Computed values

compound & case & method & longest Ir-C bond length in the adsorbate [angstrom] & longest intra-adsorbate C-C bond length [angstrom] & longest Ir-O bond length in the adsorbate [angstrom] & longest C-O bond length in the adsorbate [angstrom] \\
\hline
Ir(C2H4)2(acac) adsorbed on Ir(211) precovered with 7.7 NH per nm² & 1.82 nm² cell, acac: acetylacetonate & rev-vdW-DF2 & 2.13 & 1.51 & 2.30 & 1.29 \\